crystal & case & functional & remark & result \\
\hline
amorphous In-Zn-O with In:Zn = 1:5 & O atom (bonded to 1 In and 3 Zn at 1.93 to 2.15 Å), defect-free, melt-quenched sample 5 & r2SCAN meta-GGA & such values missed their lab check; a learned potential made the glass & ¹⁷O NMR quadrupolar coupling parameter C_Q -2.45 MHz; asymmetry η$_Q$ of the quadrupole coupling tensor 0.44 \\
a-In–Ga–Zn–O with cation ratio In:Ga:Zn = 2:3:1 & O atom (bonded to 1 In, 1 Ga and 2 Zn at 1.97 to 2.28 Å), defect-free, melt-quenched sample 6 & HSE06 on r²SCAN geometries & such values missed their lab check; a learned potential made the glass & ¹⁷O NMR quadrupolar coupling parameter C_Q -2.99 MHz \\
amorphous In-Ga oxide (In:Ga = 1:2) & O atom (bonded to 3 In; 3.01 Å from the defect) at an O vacancy holding one H (charge +1; as H on metal; the missing O was bonded to 3 Ga; nearest metals Ga at 1.6 Å, Ga at 2.8 Å, Ga at 2.9 Å, In at 3.1 Å and Ga at 3.5 Å) & HSE06 on r²SCAN geometries & such values missed their lab check; a learned potential made the glass & ¹⁷O NMR quadrupolar coupling parameter C_Q 5.96 MHz \\
amorphous In-Zn-O with In:Zn = 1:1 & O atom (neighbours In at 2.12 Å (which has 5 O), In at 2.14 Å (5 O), Zn at 2.15 Å (4 O), In at 2.19 Å (5 O); 2.6 Å from the defect) at an O vacancy with one H 3.6 Å away (charge -1; as H on metal; the missing O was bonded to 1 In and 3 Zn; the metals nearest to the vacant site are In at 2.0 Å, Zn at 2.1 Å, In at 2.4 Å, In at 2.6 Å and Zn at 3.1 Å) & HSE06 on r²SCAN geometries & such values missed their lab check; a learned potential made the glass; it may ionize in a larger cell; metals trap two of the electrons, and in HSE06 such forms are almost never as stable as charge +1 & ¹⁷O NMR quadrupolar coupling parameter C_Q 3.09 MHz; asymmetry η$_Q$ of the quadrupole coupling tensor 0.85 \\
a-In–Ga–Zn–O with cation ratio In:Ga:Zn = 5:1:6 & O atom (bonded to 1 In and 3 Zn; 3.14 Å from the defect) (the lower in coupling of 2 such) at an O vacancy (charge 0; the missing O was bonded to 1 In, 1 Ga and 2 Zn; nearest metals Ga at 1.4 Å, Zn at 1.6 Å, Zn at 1.7 Å, In at 2.7 Å and Zn at 3.3 Å) & LAK on r²SCAN geometries & such values missed their lab check; a learned potential made the glass & ¹⁷O NMR quadrupolar coupling parameter C_Q -2.53 MHz \\
amorphous In-Ga-O with In:Ga = 1:1 & O atom (bonded to 1 In and 2 Ga at 1.83 to 2.09 Å), defect-free, melt-quenched sample 8 & r2SCAN meta-GGA & such values missed their lab check; a learned potential made the glass & ¹⁷O NMR quadrupolar coupling parameter C_Q 5.75 MHz; asymmetry η$_Q$ of the quadrupole coupling tensor 0.33 \\
amorphous In-Ga-O with In:Ga = 2:1 & O atom (bonded to 3 In and 1 Ga at 1.85 to 2.40 Å), defect-free, melt-quenched sample 6 & r2SCAN meta-GGA & such values missed their lab check; a learned potential made the glass & ¹⁷O NMR quadrupolar coupling parameter C_Q 2.21 MHz; asymmetry η$_Q$ of the quadrupole coupling tensor 0.33 \\
amorphous In-Zn-O with In:Zn = 1:2 & O atom (neighbours Zn at 1.94 Å (which has 4 O), Zn at 1.98 Å (4 O), Zn at 2.02 Å (4 O), In at 2.13 Å (4 O); 2.59 Å from the defect) at an O vacancy holding two H (charge 0; as two H on metals; the missing O was bonded to 1 In and 3 Zn; nearest metals Zn at 1.8 Å, In at 1.8 Å, Zn at 2.2 Å, Zn at 2.7 Å and In at 3.2 Å) & HSE06 on r²SCAN geometries & such values missed their lab check; a learned potential made the glass & ¹⁷O NMR quadrupolar coupling parameter C_Q -3.31 MHz; asymmetry η$_Q$ of the quadrupole coupling tensor 0.42 \\